Calculated properties

dissociative electron attachment to gas-phase RhF(CO)3 producing RhF(CO)2⁻ and CO by PBE0-D3(BJ)//ωB97X-D3(BJ) (remark: not checked against measurements) => thermochemical threshold Eth(0 K) -0.69 eV
gas-phase dissociative electron attachment e⁻ + BMe(OMe)2 → BMe(OMe) + OCH3⁻ by r2SCAN-D4//ωB97X-D3(BJ) (remark: not checked against measurements) => thermochemical threshold Eth(0 K) 4.00 eV
electron-impact fragmentation of YOF gas into the cation YO⁺ and the atomic anion F⁻ by CCSD(T)//ωB97X-D3(BJ) (remark: not checked against measurements) => thermochemical threshold Eth(0 K) 8.65 eV
gas-phase dissociative ionization e⁻ + PhOMe → Ph⁺ + OCH3 + 2 e⁻, parent molecule: anisole by PBE0-D3(BJ)//ωB97X-D3(BJ) => thermochemical threshold Eth(0 K) 12.40 eV